Compound & Space group & Functional & Remark & Result \\
\hline
InV4Nb & F-43m, cubic & r2SCAN & With all its spins parallel, the crystal lies 0.22 meV per spin above this order in r2SCAN, which is far less than in the model. So its spins don't follow the model, and none of these values can be relied on & Néel temperature 19 K; magnetic transition temperature (MFA) 43 K; paramagnetic Curie–Weiss temperature -90 K; total magnon bandwidth W_mag 100 meV; spin-wave velocity vsw (maximum) 36 km/s; spin-wave velocity along the slowest direction 24 km/s \\
Cu6NbO8 & I422 & r2SCAN & - & nearest-neighbour Cu–O distance 1.92 Å; nearest-neighbour Nb–O distance 2.14 Å \\
Os2Ge3 & Pbcn, orthorhombic & r2SCAN & - & electron density-of-states effective mass 0.67 m₀; conduction-band effective DOS at room temperature 1.4e+19 per cm³; energy offset of the second conduction band from the first 0.00 eV; mh* 0.50 m₀; effective hole mass for density of states calculations 0.52 m₀; effective density of states in the valence band at room temperature 9.4e+18 per cm³ \\
Mn4(C2O4)(PO4)2·2H2O & P21/c & r2SCAN+U+rVV10 & - & calculated min. direct gap 2.52 eV \\